Simulation summary

cubic Fe(111)/rhombohedral TlErS2(0001) interface | r²SCAN+rVV10 | shortest distance across 2.57 Å | interface dipole 1.01 eV
cubic GaN(110)/orthorhombic In4Te3(010) heterojunction | r²SCAN+rVV10 with HSE06 band edges | valence offset (film less substrate) -1.54 eV | conduction offset (film less substrate) 1.00 eV
orthorhombic CrB(010) on a cubic SrTiO3(100) substrate | r²SCAN+rVV10 with HSE06 band edges (remark: this method failed a lab check: a barrier's change between two metals on one substrate) | electron barrier 0.58 eV | hole barrier 2.75 eV
tetragonal AlGaAs2(001) [zincblende (100)]/tetragonal AgLaOS(001) heterojunction | r²SCAN+rVV10 with HSE06 band edges | valence offset (film less substrate) 0.64 eV | conduction offset (film less substrate) -0.01 eV
Bi/6H-SiC(000-1) Schottky contact | r²SCAN with HSE06 band edges (remark: this method failed its lab check) | electron barrier 2.02 eV | hole barrier 0.89 eV
W/BP(001) Schottky contact | r²SCAN | interface energy 1.46 J/m²
a-ZrO2 with a crystalline NiRe overlayer, interfacial oxygen 7 nm⁻² | r²SCAN (remark: a learned potential made the glass; this method failed its lab check) | effective work function 4.816 eV
ErGa2/3C-SiC(110) Schottky contact | r²SCAN with HSE06 band edges (remark: this method failed its lab check; 4f levels left out) | electron barrier 0.74 eV | hole barrier 1.48 eV
Pm-3m RbMnF3(100) on I-42d ZnSnAs2(100) | r²SCAN+rVV10 with HSE06 band edges | valence offset (film less substrate) -1.50 eV | conduction offset (film less substrate) 3.34 eV
orthorhombic Si2N2O(110)/HfO2(010) (Pbca) interface | r²SCAN+rVV10 | work of separation 2.80 J/m² | shortest distance across 1.66 Å | interface dipole 0.21 eV
orthorhombic FeSe2(101)/orthorhombic YCuS2(100) interface | r²SCAN+rVV10 | work of separation 0.38 J/m² | shortest distance across 2.35 Å | interface dipole -0.34 eV
tetragonal TiAl(001)/cubic Y2O3(110) interface | r²SCAN+rVV10 (remark: this method failed a lab check: work of separation) | work of separation 1.87 J/m²
Fd-3m YNi2(110) on Pm-3m Ti3AlN(110) | r²SCAN+rVV10 | work of separation 4.43 J/m² | shortest distance across 2.46 Å | contact potential 0.60 eV
SrSi/Si(110) Schottky contact | r²SCAN with HSE06 band edges | electron barrier 0.45 eV | hole barrier 0.67 eV
cubic LaS(100)/rutile-type IrO2(110) interface | r²SCAN+rVV10 | work of separation 3.35 J/m² | shortest distance across 2.27 Å | contact potential -3.93 eV
orthorhombic TiGe2(010)/rhombohedral BaSnF6(11-20) interface | r²SCAN+rVV10 | shortest distance across 2.25 Å | interface dipole 0.92 eV
Nb4N5/3C-SiC(001) Schottky contact | r²SCAN | interface energy 0.85 J/m²
NbAl3/c-BN(110) Schottky contact | r²SCAN with HSE06 band edges (remark: this method failed its lab check) | electron barrier 2.56 eV | hole barrier 3.22 eV
Fd-3m Ca2Nb2O7(110) on Fd-3m Gd2Sn2O7(110) | r²SCAN+rVV10 with HSE06 band edges (remark: 4f levels left out) | valence offset (film less substrate) 1.14 eV | conduction offset (film less substrate) -0.49 eV
NaTaO3/NaNbO3 heterostructure grown on LaAlO3(001) | a dielectric-dependent hybrid with spin–orbit coupling | hole barrier from the first layer into the second -0.200 eV | theoretical first layer's gap 4.474 eV | theoretical second layer's gap 3.529 eV
a-HfO2 with a V overlayer | r²SCAN (remark: a learned potential made the glass; this method failed a lab check: effective work function on HfO₂) | effective work function 3.751 eV
tetragonal CuInSe2(110)/tetragonal AlGaAs2(112) [zincblende (110)] heterojunction, fit 2 | HSE06 (remark: not checked against measurements) | valence offset (film less substrate) 0.00 eV | conduction offset (film less substrate) -1.03 eV
tetragonal Nb3Si2(111)/trigonal Sm2O2S(01-11) interface | r²SCAN+rVV10 (remark: this method failed a lab check: work of separation) | work of separation 1.53 J/m²
SrZrO3/LaIn0.25Y0.75O3 on LaIn0.25Y0.75O3(001) | a dielectric-dependent hybrid with spin–orbit coupling (remark: this method failed a lab check: barrier for electrons) | electron barrier from the first layer into the second 0.796 eV